Formula & Symmetry & System & Method & Remark & Result \\
\hline
AlInCu$_{2}$O$_{4}$ & P$\bar{3}$m1, #164 & neutral copper monovacancy, 32-atom cell & DFT (PBEsol) & - & mean outward shift of the defect site's first shell of neighbours 0.058 Å; largest shift of a host atom 0.086 Å \\
CsCl-type cesium iodide & Pm$\bar{3}$m, #221 & neutral iodine monovacancy, 32-atom cell & DFT (PBE) & - & mean outward shift of the defect site's first shell of neighbours 0.012 Å; largest shift of a host atom 0.033 Å \\
Li$_{4}$Mg$_{2}$SiSn & Cmm2, #35 & neutral magnesium antisite on the lithium site (site 1 of 5), 32-atom cell & DFT (PBEsol) & - & mean outward shift of the defect site's first shell of neighbours 0.092 Å; largest shift of a host atom 0.213 Å \\
InPd$_{5}$P & P4/mmm, #123 & neutral palladium antisite on the phosphorus site, 28-atom cell & DFT (PBE) & - & mean outward shift of the defect site's first shell of neighbours 0.135 Å; largest shift of a host atom 0.135 Å \\
W$_{3}$TaS$_{6}$Te$_{2}$ & P3m1, #156 & neutral tellurium antisite on the sulfur site (site 3 of 6), 36-atom cell & PBE+D3(BJ) & - & mean outward shift of the defect site's first shell of neighbours 0.115 Å; largest shift of a host atom 0.156 Å \\
Ba2Hf7O16 & R-3 & neutral O vacancy (site 3 of 4), 25-atom cell & DFT (PBEsol) & - & mean outward shift of the defect site's first shell of neighbours -0.015 Å; largest shift of a host atom 0.099 Å \\
ZrHfC$_{2}$ & P4/mmm, #123 & neutral hafnium monovacancy, 32-atom cell & DFT (PBEsol) & - & mean outward shift of the defect site's first shell of neighbours 0.106 Å; largest shift of a host atom 0.111 Å \\
TaSiC$_{2}$ & P6$_{3}$mc, #186 & neutral carbon monovacancy (3-fold site), 32-atom cell & DFT (PBEsol) & - & mean outward shift of the defect site's first shell of neighbours -0.081 Å; largest shift of a host atom 0.306 Å \\
GaScO$_{3}$ & Cm, #8 & neutral scandium monovacancy (6-fold site), 30-atom cell & DFT (PBE) & - & mean outward shift of the defect site's first shell of neighbours 0.231 Å; largest shift of a host atom 0.450 Å \\
Al$_{3}$GaMg$_{2}$O$_{8}$ & C2/m, #12 & neutral aluminum monovacancy (4-fold site), 28-atom cell & DFT (PBE) & - & mean outward shift of the defect site's first shell of neighbours 0.191 Å; largest shift of a host atom 0.264 Å \\
In2AlN3 & P3m1 & neutral In-on-Al antisite (site 1 of 2), 36-atom cell & DFT (PBE) & - & mean outward shift of the defect site's first shell of neighbours 0.221 Å; largest shift of a host atom 0.226 Å \\
C15 V$_{2}$Zr & - & neutral vanadium monovacancy, 24-atom cell & r2SCAN meta-GGA & doubtful & mean outward shift of the defect site's first shell of neighbours -0.105 Å \\
NbYC$_{2}$ & R$\bar{3}$m, #166 & neutral carbon monovacancy, 28-atom cell & DFT (PBE) & - & mean outward shift of the defect site's first shell of neighbours 0.112 Å; largest shift of a host atom 0.200 Å \\
niobium & - & neutral lattice vacancy, 32-atom cell & DFT (PBE) & - & mean outward shift of the defect site's first shell of neighbours -0.138 Å; largest shift of a host atom 0.138 Å \\
MgZnO2 & R-3m & neutral Mg-on-Zn antisite, under -1.5% of biaxial strain in the (0001) plane ({111} on the underlying cubic axes), 28-atom cell & DFT (PBEsol) & - & mean outward shift of the defect site's first shell of neighbours -0.021 Å; largest shift of a host atom 0.022 Å \\
calcite-type gallium borate & - & neutral oxygen monovacancy, 40-atom cell & DFT (PBE) & - & mean outward shift of the defect site's first shell of neighbours -0.091 Å; largest shift of a host atom 0.463 Å \\